DFT-r2SCAN gives Cd2SSe (P-4m2) a lowest q = 0 optical phonon frequency ν_opt (minus sign if imaginary) of 38.25 cm^-1.
GFN1-xTB (tight binding) predicts that In2Ga2N3As (Pmm2, No. 25) (ε_biax = +2.4% in the (010) plane) has a lowest q = 0 optical phonon frequency ν_opt (minus sign if imaginary) of 24.36 cm^-1.
DFT-HSE06 predicts that ZnIn3AsS4 (P1, No. 1) has a lowest q = 0 optical phonon frequency ν_opt (minus sign if imaginary) of 69.67 cm^-1.
DFT-HSE06 predicts that ZrRhAu2 (P4/mmm, No. 123) has a lowest q = 0 optical phonon frequency ν_opt (minus sign if imaginary) of 85.32 cm^-1.
DFT-PBEsol gives TiWSi (Pnma, No. 62) a lowest q = 0 optical phonon frequency ν_opt (minus sign if imaginary) of 109.7 cm^-1.
DFT-PBEsol predicts that PdAuIn2 (P-3m1, No. 164) (ε_biax = +1.5% in the (0001) plane) has a lowest q = 0 optical phonon frequency ν_opt (minus sign if imaginary) of 86.75 cm^-1.
DFT-r2SCAN predicts that MgZnS2 (I-42d, No. 122) (P = 2 GPa) has a lowest q = 0 optical phonon frequency ν_opt (minus sign if imaginary) of 100.2 cm^-1, a mean clamped-ion dielectric constant of 4.517, a zero-frequency electronic refractive index (directional average) of 2.125 and a double refraction (n_e − n_o) of 0.015.
DFT-r2SCAN gives CdHgZn2S4 (P-42m, No. 111) (sheared by +5.4% between the [110] and [001] axes) a lowest q = 0 optical phonon frequency ν_opt (minus sign if imaginary) of 41.81 cm^-1.
DFT-PBEsol gives Hf2Ti3MoN6 (P-3m1) a lowest q = 0 optical phonon frequency ν_opt (minus sign if imaginary) of 85.18 cm^-1.
DFT-PBEsol gives K2PdSe2 (Cmc21, No. 36) a lowest q = 0 optical phonon frequency ν_opt (minus sign if imaginary) of 18.66 cm^-1, a mean clamped-ion dielectric constant of 6.464 and a zero-frequency electronic refractive index (directional average) of 2.542.
SevenNet-l3i5 (machine-learned potential) gives MgCdHg2S4 (Cm) a lowest q = 0 optical phonon frequency ν_opt (minus sign if imaginary) of 26.76 cm^-1.
DFT-r2SCAN predicts that InSn (P4/mmm, No. 123) (+1% uniaxial deformation along [100]) (remark: doubtful: the k-mesh, or the interpolation on it, may be too coarse) has a lowest q = 0 optical phonon frequency ν_opt (minus sign if imaginary) of -26.52 cm^-1.
non-SCC DFTB (tight binding) gives alpha-quartz SiO2 (P3221) (+2.25% shear strain between [1-100] and [0001]) a lowest q = 0 optical phonon frequency ν_opt (minus sign if imaginary) of 107.6 cm^-1.
PET-OMat-S (machine-learned potential) gives Cu4SnSiS6 (Cm, No. 8) ((001) plane strained biaxially by -3.6%, remaining dimensions unchanged) a lowest q = 0 optical phonon frequency ν_opt (minus sign if imaginary) of 53.79 cm^-1.
PET-OMat-S (machine-learned potential) predicts that CrCu5 (Cmmm, No. 65) (same cell size and shape as CrRh5) has a lowest q = 0 optical phonon frequency ν_opt (minus sign if imaginary) of 117.5 cm^-1.
DFT (LDA) gives Al2TeS (R3m, No. 160) a lowest q = 0 optical phonon frequency ν_opt (minus sign if imaginary) of 109.0 cm^-1.